First-principles data

A film, in (110) orientation, of VRu (about 13 Å thick) was studied in PBEsol+DMFT, where its largest lasting moment of a d shell in the paramagnet equals 0.581 μB, its largest instantaneous moment of a d shell equals 2.026 μB and its mass enhancement of the quasiparticles equals 1.360.